Simulation summary

Calculations on the neutral O vacancy (6-fold site) in CaZnO2 [#62] (32-atom supercell, referenced to the pure elements) with HSE06 (remark: doubtful: it includes the strain energy of another functional's geometry) yield a defect formation energy of 4.9 eV. With HSE06, we obtain for SrInGaO4 [#74] a density of 5.814 g/cm³, a mean distance to the nearest neighbour of 2.095 Å, a lattice constant a of 6.309 Å, a lattice constant b of 6.620 Å, a lattice constant c of 9.194 Å and a mean distance from In to its 6 nearest neighbours of 2.194 Å.